First-principles data

Q: What does r²SCAN+rVV10 on r²SCAN geometries give for (0001) cleavage through a layer of substitutional W on Ru sites in Ru in P6$_{3}$/mmc, #194 (3.95 W per nm² or 1 per 4 primitive cells of the plane, neutral cell, cut between atomic planes 2.13 Å apart) (remark: not checked against measurements)?
A: The change in the work of rigid separation from the pure host value, per tungsten atom is 0.22 eV, the ideal cleavage strength (rigid separation, estimated at the opening where the r2SCAN stress peaks) is 43.0 GPa and the estimated change in peak cohesive stress (σ$_{max}$ − σ$_{max}$,pure)/σ$_{max}$,pure at the r2SCAN peak-traction opening is 2.4 %.